Simulation summary

orthorhombic ordered In0.8Al0.2P0.6Sb0.4 in Imm2, No. 44 was studied in HISS, where its atomic volume equals 27.5 Å³/atom.